Computed values

With PET-MAD-S 1.6+D3(BJ) (machine-learned potential), we obtain for BrClILa (R3m) (remark: without LO-TO splitting) a top optical phonon of 271 cm-1.